First-principles data

Task: estimate the GGA-PBEsol result for ordered Hf0.25Ti0.75O2 [Cm, #8].
Answer: theoretical Eg (direct) 2.612 eV